First-principles data

According to PBEsol, the band of the Si-N stretch of NH2 bonded to Si (2 modes per cell) at the reacting site before the step N-H* + SiMe2(NMe2)2 → N-SiMe(NMe2)2* + CH4 on β-Si3N4(0001) with 6.0 NH2 and 6.0 NH per nm² (1.5 nm² cell) (remark: such values missed their lab check in r2SCAN+rVV10) has a mean harmonic wavenumber weighted by IR intensity of 826 1/cm.